DFT results

Within r2SCAN, W at the bcc Mo Σ13 (431)[-111] symmetric tilt boundary (areal solute density 1/1.01 nm⁻²) (remark: not checked against measurements) is found to have a free-surface segregation energy, ΔE$_{seg}$^FS, relative to substitutional solute in bulk Mo, for the lowest-energy site on either fracture surface (negative = segregation favored) of 0.01 eV. Within r2SCAN, aluminum at the coincidence-lattice interface of molybdenum (110) with the (0001) face of β-phase Si$_{3}$N$_{4}$ (1 solute per 1.05 nm², 15:2 surface unit cell match, twist angle 19.5°, Si$_{3}$N$_{4}$ strain 3.6% and 1.5%) (remark: not checked against measurements; an idealized interface, with no sites tried inside the Si3N4; the fracture surfaces are metastable; may not be fully relaxed) is found to have a ΔE$_{seg}$ (free surface) for a solute moving from a bulk Mo substitutional site onto the Mo fracture surface, negative if bound of -0.81 eV. Within r2SCAN, Ge segregated to the coincidence interface between Mo(001) and TiN(001) (1 solute per 0.79 nm², 8:9 surface unit cell match, twist angle 45°, TiN strain -0.7% and -0.7%) (remark: not checked against measurements; an idealized interface, with no sites tried inside the TiN) is found to have a free-surface segregation energy, solute on the TiN fracture surface, referenced to a substitutional site in bulk molybdenum (negative if bound) of 0.46 eV. Within r2SCAN, P at the coincidence interface of Mo(110) with Si-terminated 3C-SiC(111) (one solute atom per 0.84 nm², matched at 6:5 surface cells, rotated by 19.5°, SiC strained by 2.3% and 0.2%) (remark: not checked against measurements; an idealized interface, with no sites tried inside the SiC; includes a transfer of charge that parted faces wouldn't have) is found to have a free-surface segregation energy, solute on the SiC fracture surface, referenced to a substitutional site in bulk molybdenum (negative if bound) of -2.05 eV.